Compound & Symmetry & Method & Mass that the first step gives off as Se [%] \\
\hline
cesium indium selenide (CsInSe2) & I-4m2 & r2SCAN+rVV10 & 19.5 \\
TlY3Se5 & P21/m & r2SCAN+rVV10 & 4.6 \\